First-principles data

Compound, Case, Method, Remark, Result
amorphous-Al2O3/β-Ga2O3(-201) stack, O atom (bonded to 3 Al at 1.73 to 1.87 Å; 2.4 Å from the defect's centre; 2.0 Å into the amorphous Al2O3 from the interface) at an O vacancy (charge +2; 1.0 Å into the amorphous Al2O3 from the interface) in a stack, HSE06 hybrid DFT, one small model of the interface; the glass has partly ordered, O IAO charge (ground state) -0.89 e
amorphous In-Zn oxide (In:Zn = 5:1), hydroxyl's O at interstitial H (charge +1), r²SCAN with half a core hole, such values missed their lab check; a learned potential made the glass; some sites include a lasting rearrangement of the glass, "O K-edge XAS onset energy averaged over 28 sites (at a cross section of 0.25 Mb, broadened by 1 eV, aligned to the experimental ZnO peak) 533.17 eV; lowest O K-edge XAS onset energy among 28 sites (at a cross section of 0.25 Mb, broadened by 1 eV, aligned to the experimental ZnO peak) 532.57 eV; maximum O K-edge absorption onset over 28 sites (cross-section threshold 0.25 Mb, 1 eV broadening, calibrated to the measured ZnO peak) 533.87 eV; 1σ dispersion in the onset position of the oxygen K absorption edge over 28 sites 0.34 eV; average O K-edge NEXAFS onset energy (6 sites each bonded to 2 In and 1 Zn, 0.25 Mb cross-section criterion, 1 eV broadening, aligned using the experimental ZnO peak) 533.38 eV; ⟨E_onset⟩ of the O K edge (mean of 17 sites coordinated to 3 In, σ_abs = 0.25 Mb, broadening 1 eV, aligned to exp. ZnO peak) 533.11 eV"